Computed values

* BN (F-43m), defect pair of substitutional Mg on the B site and substitutional Mg on the B site, charge 0, spin 1, about C2v symmetry, nucleus: B with 4 N at 1.47 to 1.59 Å, 1.47 Å from the atom with the most spin, mean of 2 alike: DD-PBE0 on HSE06 geometries (remark: probably depends on the cell's size; the sign means little, as η is near 1) nuclear quadrupole coupling constant of ¹¹B 0.46 MHz